First-principles data

Compound	Symmetry	Case	Method	Remark	Result	observed
SiSn	P-6m2	-	DFT-PBE	doubtful	shear modulus (Hill average) 36.02 GPa; Young's modulus (Hill average) 88.74 GPa; elastic constant C11 110.8 GPa; elastic constant C12 32.39 GPa; elastic constant C13 20.48 GPa; elastic constant C33 128.4 GPa	-
ordered Zr0.25Ti0.75O2	#65	[100], [010] shear strain component = +1.5%	PBE0	-	computed smallest direct gap 4.501 eV	-
Na1 O6 Y1 Zr2	#225	-	DFT-PBE	-	bulk modulus 161 GPa	-
beta-cobalt	-	-	DFT-PBE	-	net moment 1.63 μB/atom	saturation moment per atom = 1.7 μB (close-packed cubic)